First-principles data

MnBi (P63/mmc), (11-20) surface, 8.3 Å film by LDA → work function φ 4.4 eV
tetragonal TaZrC2 (P4/mmm), (110) face, film thickness 9.2 Å by PBEsol → work function φ 3.4 eV